Computed values

Measurements on Ca(OH)2 (P-3m1) find a = 3.593 Å (portlandite, cadmium iodide type). At the HSE06 level, portlandite Ca(OH)2 shows a lattice constant a of 3.596 Å and a lattice constant c of 4.983 Å.